Computed values

With LC-ωPBE-D3(BJ)/SMD//B3LYP-D4 with no outer waters and a literature proton hydration energy, we obtain for the formation of [Bi(CH3N5)(OH)2(H2O)3]⁺(aq) from [Bi(CH3N5)(OH)(H2O)5]²⁺(aq) with release of H⁺ and H2O into solution (ligand, in any protonation state: 5-aminotetrazolate) (remark: the same calculation in ωB97M-V/SMD missed its lab check; the method's mean absolute error on like measurements is 4.1 log units) an acidity constant pK_a at 25 °C of 1.3.
With rev-vdW-DF2, we obtain for the band of the symmetric C-H stretch of CH3 bonded to Si (one mode per cell) at the reacting site after the step SiMe3* → SiMe2* + Me* (earlier: SiMe3(NMe2) dissociates at its bond to NMe2) on adsorbate-free Ru(0001) (1.0 nm² surface cell) (remark: the product may have lower forms) an average length of the stretching bonds of 1.103 Å.
With HSE06 on r2SCAN geometries, we obtain for sulfur-doped SiGe (F-43m) with a dopant concentration of 3.7×10²⁰ atoms/cm³ (1.56% of the germanium replaced) (ordered alloy, periodic neutral dopants on -43m-symmetry sites, pristine r2SCAN cell, no SOC) (remark: not checked against measurements; another form is close in energy, and other methods may prefer it; its carriers are neither clearly free nor bound) a theoretical average in-gap impurity band energy relative to the VBM of 0.83 eV, a theoretical E_min − E_VBM for the impurity band in the gap of 0.48 eV, a theoretical upper edge of the in-gap impurity band relative to the VBM of 0.94 eV, a degree of filling of the impurity band in the forbidden gap of 97 %, an in-gap IB weight on S of 13 % and a degree of localisation of the in-gap impurity band on the atoms neighbouring S of 33 %.
With PBEsol on HSE06 geometries, we obtain for a complex of interstitial fluorine and niobium replacing hafnium in baddeleyite-type HfO2 (charge +1, spin 1/2, about C1 symmetry, nucleus: O with 1 F at 2.09 Å, 3 Hf at 2.18 to 2.23 Å and 1 O at 2.23 Å, with the most spin) an a_iso(¹⁷O) of -42.3 MHz, an anisotropic ¹⁷O hyperfine coupling constant b (A∥ = a + 2b) of -94.3 MHz, a ¹⁷O quadrupole coupling constant of -8.67 MHz and an integrated spin magnetization in the atom's Voronoi volume of 0.592 electrons.
Calculations on Te-doped diamond (Fd-3m) with [Te] = 2.8×10²¹ cm⁻³ (1.56 at.% on C sites) (periodically repeated neutral impurity with 3m point symmetry, at the pure host's r2SCAN lattice constants) with r²SCAN (remark: not checked against measurements; another form is close in energy, and other methods may prefer it) yield an interatomic distance from Te averaged over its first nearest neighbors (1NN) of 1.916 Å, a shortest bond length around Te of 1.904 Å, a longest bond length around Te of 1.954 Å, a distance of Te from the ideal lattice position of 0.24 Å, an average first-nearest-neighbor (1NN) distance at the host site prior to substitution of 1.541 Å and a theoretical shift in band-gap energy when only the dopants' lattice strain is included of -0.124 eV.
With harmonic transition-state theory on RPBE//rev-vdW-DF2, we obtain for the reaction of adsorbed Pt(cod) with adsorbed O to give adsorbed Pt and adsorbed cyclo[CH(O)CH2CH2CHCHCH2CH2CH] on Pt(111) (cod: 1,5-cyclooctadiene) (remark: the saddle is only one stage's, and another may be higher; DFT didn't follow the whole path) a lg(k_f/s⁻¹) at 200 °C, site-normalised, unit coverages of -23.2, a lg(k_f/s⁻¹) at 300 °C, site-normalised, unit coverages of -17.1, a lg(k_f/s⁻¹) at 400 °C, site-normalised, unit coverages of -12.9 and a log10 of the reverse reaction rate per site in s⁻¹ at unit coverages and 300 °C of 2.4.
With PBEsol on r2SCAN+rVV10 geometries, we obtain for a free-standing (0001) film of 6 cation layers cut from hexagonal (P-3m1) La2O3 (indexed on a 3.9 × 3.9 × 6.1 Å cell, 2×2 cell, bare, doped with 1 Y for La per 53 Å² cell, dopants in the middle layers) (remark: not checked against measurements) a solution energy (taking up bixbyite Y2O3 and giving off hexagonal La2O3) of 0.363 eV per Y and an absolute change in vacuum-level offset upon doping of 0.12 eV.
With DD-RSH-CAM, we obtain for interstitial silicon in ordered ZnSe0.25S0.75 (space group P-43m) (ordered alloy) a nearest-neighbour distance d_NN of Si (neighbour: S), charge +2 of 2.24 Å, a nearest-neighbour distance d_NN of Si (neighbour: S), charge 0 of 2.06 Å and a nearest-neighbour distance d_NN of Si (neighbour: S), charge -1 of 2.13 Å.
With transition-state theory on HSE06-D3(BJ)//r2SCAN+rVV10, we obtain for the ligand transfer F* + SiCl2(CH3)2 → Cl* + SiFCl(CH3)2, which hands Cl to a top Al atom (originally bonded to 5 F) on (11-20) facet of α-AlF3 (1.39 nm² supercell) (remark: r2SCAN+rVV10 missed its lab check on barriers; the products lie above the transition state) a log10(rate/s⁻¹) per free site, from the gas at 1 Torr and 250 °C of 3.7, a log10(rate/s⁻¹) per free site, from the gas at 1 Torr and 350 °C of 3.0, a log10 k_ads→TS (s⁻¹) at 150 °C, adsorbed state as reactant of 5.5, a log10 k_ads→TS (s⁻¹) at 250 °C, adsorbed state as reactant of 6.7 and a log10 k_ads→TS (s⁻¹) at 350 °C, adsorbed state as reactant of 7.6.
Calculations on a complex of nitrogen replacing oxygen and hafnium replacing lanthanum in hexagonal La2O3 (charge +1, spin 1/2, on the O site with 6 La at a mean 2.73 Å, about C1 symmetry, nucleus: Hf with 5 O at 2.04 to 2.19 Å and 1 N at 2.32 Å, part of the defect, 2.32 Å from the atom with the most spin) with HSE06 (remark: this charge is never the stable one; the isotropic part lacks core polarization) yield a principal component of A(¹⁷⁷Hf) with the smallest absolute value of -17.4 MHz, an intermediate-magnitude principal value of the ¹⁷⁷Hf hyperfine tensor of -18.3 MHz and a ¹⁷⁷Hf A-tensor eigenvalue of largest magnitude of -18.9 MHz.
With r2SCAN+rVV10, we obtain for a gain peak (mostly the umbrella of CH3 bonded to Ga) in the infrared difference spectrum (after less before, reacting groups only, field normal to the surface, 20 cm-1 line width) of the step GaMe3 → GaMe2* + Me* on bare Ir(111) (1.0 nm² cell) (remark: such values missed their lab check in r2SCAN+rVV10; the product may have lower forms) a band position (harmonic approximation) of 1164 cm⁻¹.
With harmonic transition-state theory on RPBE//rev-vdW-DF2, we obtain for Si2H6* splitting into 2 SiH3* on Si-terminated NbSi2(10-12) precovered with 5.2 I per nm² (supercell area of 1.53 nm²) (remark: the surface itself rearranges; an adsorbed state may be short-lived; the layer rearranges into a higher form than its reference, and a lower one may exist; no saddle, and the path may rise further; the reactant is unbound in this method, so this means little) a log10 of the forward rate coefficient in s⁻¹ at 200 °C of -9.9, a log10 of the forward rate coefficient in s⁻¹ at 300 °C of -6.4 and a log10 of the forward rate coefficient in s⁻¹ at 400 °C of -3.9.
With optB86b-vdW on r2SCAN geometries, we obtain for rhodium diffusion via vacancies in NbN (space group P-6m2) (substituting for Nb, as a complex with a vacant Nb site) (remark: not checked against measurements) a vacancy–solute binding energy, positive for attraction of 0.87 eV.
Calculations on O_i diffusion in Mo2C (space group Pbcn) (along [100], the slowest diffusion direction) with r2SCAN+rVV10 + harmonic transition-state theory on rescaled r2SCAN geometries and vibrations (remark: not checked against measurements; the lowest interstitial has a host atom off its site, which may take a high barrier to reach; in the undisturbed crystal it would dissolve less, bind to vacancies more strongly and perhaps move faster; most of the impurity would be trapped at vacancies, so a measured diffusivity would be lower; reaching this path from the most stable site may cost more) yield a base-10 logarithm of the diffusivity D (m²/s) at 100 °C of -33.4, a base-10 logarithm of the diffusivity D (m²/s) at 400 °C of -21.3, a base-10 logarithm of the diffusivity D (m²/s) at 800 °C of -15.7, an activation energy for diffusion from the Arrhenius slope at 400 °C of 2.01 eV and a base-10 logarithm of the Arrhenius prefactor for diffusion in m²/s at 400 °C of -6.3.
Calculations on yttrium diffusion via vacancies in Ti5Si3 (space group P63/mcm) (substituting for Ti, as a complex with a vacant Ti site) with PBEsol on r2SCAN geometries (remark: not checked against measurements) yield a vacancy–solute binding energy, positive for attraction of 0.05 eV.
With r2SCAN+rVV10, we obtain for the reaction La-O + H2S → La-SH + H-O of one molecule with one La-O bond in La2Si2O7 in the amorphous state (at one 2.41 Å bond chosen for a low-lying TS, where the attacked La has 7 O neighbors and the leaving O has 1 Si and 2 La, at 97° and 121° to the bond) (remark: a learned potential made the glass; other bonds change too) a zero-point shift in the energy of the molecular precursor state at the bond (free gas and empty glass as reference) of 0.08 eV.
With ωB97X-D3(BJ), we obtain for an intermediate of the gas-phase silylation Rh(hfac)(CO)2 + SiH2Cl2 → Rh(SiHCl2)(CO)2 + Hhfac (singlet, whose only reacting bonds are the old Rh-O and the new Rh-Si; Hhfac: hexafluoroacetylacetone (enol), hfac: hexafluoroacetylacetonate) an entropy change from the isolated reactants at 298 K and 1 bar of -160.1 J/(mol K), an internuclear distance R(Rh–H) of the additional bond between the two reactant fragments of 1.56 Å, a Mayer bond index of the additional Rh–H bond joining the two reactants of 0.88 and a Hirshfeld fragment charge (first reactant) of 0.15 e.
With LAK on r2SCAN geometries, we obtain for an O atom (bonded to 2 In and 1 Ga; to 2 In and 2 Ga without the defect; 3.19 Å from the defect) at an O vacancy holding two H (charge +2; as one H on metal and a hydroxyl; the missing O was bonded to 2 In and 1 Ga; nearest metals Ga at 1.9 Å, In at 2.2 Å, In at 2.2 Å, In at 3.4 Å and In at 3.7 Å) in a-In-Ga-O (cation ratio In:Ga = 2:1) (remark: such values missed their lab check; a learned potential made the glass) a ¹⁷O quadrupole coupling constant (C_Q) of 3.45 MHz.
With PBEsol, we obtain for the band of the umbrella of CH3 bonded to N (mixed with the antisymmetric deformation of CH3 bonded to N; antisymmetric deformation of CH3 bonded to Si; 2 modes per cell) at the reacting site after the step SiMe3(NMe2) → SiMe3* + NMe2* on clean (-111) facet of m-ZrO2 (1.3 nm² surface cell) (remark: not checked against measurements; the product may have lower forms) an IR intensity per cell with the field normal to the surface of 1.7 km/mol.
Calculations on CH3 adsorbed on CO-precovered Mo(321) with 9.0 CO per nm² (supercell area of 1.11 nm²) with rev-vdW-DF2 (remark: the layer has a lower arrangement that the search missed; the search may have missed a lower arrangement of the layer) yield a smallest bond length between C of the adsorbate and Mo of the surface of 2.31 Å and a largest C-H bond length inside the adsorbate of 1.12 Å.
Calculations on oxidation of Si(OH)3-H at its Si-H bond by H2O2 with F⁻ ions in aqueous solution (stepwise oxidation by 1 molar preassociated etchant with 3 added explicit waters) with r2SCAN-D4/SMD//B3LYP-D4 (remark: this method missed its lab check) yield an overall free-energy barrier ΔG‡ (25 °C, largest climb from the reactants or any earlier minimum) of 68.1 kJ mol⁻¹ and a log10 of the per-bond transition state theory rate in s⁻¹ at 25 °C with 1 M preformed etchant complex of 0.9.
With r2SCAN+rVV10, we obtain for the reaction Ti(tfac)3* + Htfac(g) → Ti(tfac)4* + H* (on O) (tfac = trifluoroacetylacetonate) at a top Ti atom (originally bonded to 5 O) on bare anatase TiO2(101) (1.55 nm² cell) (remark: not checked against measurements; a state may be metastable; crowded by its periodic images) a reaction energy for uptake of the ligand of -1.24 eV.
Calculations on the elementary step H2O(ad) → OH(ad) + H(ad) on acac-modified Rh(111) (ligand density 1.9 nm⁻²) (1.57 nm² cell, acac: acetylacetonate) with optB88-vdW//rev-vdW-DF2 (remark: the same calculation in rev-vdW-DF2 missed its lab check on clean surfaces' barriers; the clean surface's cell may differ in width) yield a transition-state energy relative to that on the clean surface, both referenced to the gas phase of -0.23 eV.
With r²SCAN, we obtain for Zn2SnO4 (P4122):Ta_Sn 12.5%, 1.5×10²¹ cm⁻³ (periodic neutral impurities, r2SCAN lattice of the undoped host, spin-orbit coupling neglected) (remark: not checked against measurements) a band velocity at the Fermi surface normalized to the undoped band's (corrected for the dopant array's band folding) of 0.91, a retained spectral weight (unfolded band, Fermi surface) of 89 %, a Ta contribution to the band at the Fermi level of 4.9 % and a projected weight of the undoped band on the atom to be replaced, at the Fermi surface of 2.7 %.
Calculations on the gas-phase protolysis Ti(N(CH3)2)3Cp + N2H4 → Ti(N(CH3)2)2(NH2NH)Cp + HN(CH3)2 with ωB97X-D3(BJ) yield a reaction entropy ΔS_r (298 K, 1 bar) of -13.8 J/(mol K) and a ΔZPVE from reactants to products of 2.8 kJ mol⁻¹.
Calculations on the second transition state in the aqueous cleavage of the Si-F bond of Si(OH)3-F by OH⁻ (6 further explicit waters, etchant at 1 mol/L, associative path; at this point: Si-F breaks) with ωB97M-V/SMD//B3LYP-D4 yield a Wiberg bond index of the Si–F bond to the leaving group of 0.19, an intrinsic atomic orbital (IAO) charge on the Si center of 1.91 e and a leaving F atom charge (IAO) of -0.73 e.
With ωB97X-D3(BJ), we obtain for gaseous Zr(N(CH3)2)3(C2H5) an electric dipole moment of 1.43 D.
With r²SCAN, we obtain for tin diffusion via vacancies in PtAl2 (space group Fm-3m) (substituting for Al, as a complex with a vacant Al site) (remark: this method missed its lab check) a Q at fixed vacancy concentration of 0.88 eV.
Calculations on a Ga atom (bonded to 4 O; 3.57 Å from the defect) at interstitial H (charge -1; as H on metal; nearest metals Ga at 1.7 Å, Ga at 1.8 Å, Ga at 2.8 Å, Ga at 3.0 Å and Ga at 3.6 Å) in a-Ga-Zn-O (cation ratio Ga:Zn = 5:1) with r²SCAN (remark: not checked against measurements; a learned potential made the glass; usually not the lowest form at this charge; includes a lasting rearrangement of the glass; without the cell's charged background, about 0.2 eV higher per unit of positive charge; with the core hole its sign may differ) yield a Ga 1s binding energy shift in the initial-state approximation, relative to the Ga mean in the pristine film of -0.24 eV and a ΔE_B(Ga 1s, initial state) with respect to the same site in the defect-free cell of 0.00 eV.
Calculations on a Si atom (in H7NSi3; bonded to 2 H and N, and to N of the surface; one of 2 alike) of reacted trisilylamine (split into H7NSi3 (on N) and 2 × H (on Al)) on AlN(10-10) (clean surface) (surface coverage 1.08 nm⁻²) with r2SCAN ΔSCF on r2SCAN+rVV10 geometries (remark: its lab check passed, but had no case like this; other products may be lower) yield a Si 2p3/2 core-level binding energy (CLBE, from the surface's pre-adsorption vacuum level, aligned to one measured peak) of 106.58 eV.
Calculations on the V_N + 2H defect close to the Al2O3/GaN(0001) interface (6.2 Å from the Al2O3/N-face GaN(000-1) interface (interface 2), on the GaN side) with HSE06 (remark: one site in one model; not checked against measurements) yield a ΔE_rxn for passivation at E_F = (E_C + E_V)/2 of GaN (molecular H2 reservoir, negative = exothermic) of 0.35 eV.
Calculations on Ge_i diffusion in zinc blende GaAs (path: the lowest for long-range travel, charge 0) with HSE06 yield an activation barrier for hopping of 0.82 eV.